formula	symmetry	functional	computed least direct gap [eV]	computed band gap with spin-orbit coupling [eV]
GeTeSe	P-4, No. 81	HSE06	1.39	1.22